{"formula": "cubic Bi2Nb3Te5", "sg": "#217", "case": "temperature: 600, bands: hse06, carriers: holes, doping: 19", "xc": "AMSET without the carriers' screening of phonons (r2SCAN's bands fitted to HSE06's, with spin-orbit coupling)", "μh (AMSET, 600 K) [cm²/Vs]": 93, "μh (AMSET, 600 K, second-best axis) [cm²/Vs]": 93, "polar optical phonon (POP) fraction of intrinsic hole scattering at 600 K [%]": 93, "1/τ_POP (holes, pure crystal, 600 K) [per ps]": 16.8, "hole mobility at p = 10¹⁹ cm⁻³ and 600 K (AMSET) [cm²/Vs]": 71, "AMSET-predicted p-type electrical conductivity at a carrier density of 10¹⁹ cm⁻³ and T = 600 K [S/cm]": 114}